DFT results

* FePd2O6, Ni_Pd in a sheet, 1 in 8: r2SCAN meta-GGA (remark: doubtful: the cells may be in different spin or electronic states, so their differences needn't come from the stated change) length of lattice vector a 5.102 Å, vertical distance between the top and bottom atoms 1.945 Å, mean dopant-site bond length (CN = 6) 1.884 Å, relative variation of the area per atom -4.072 %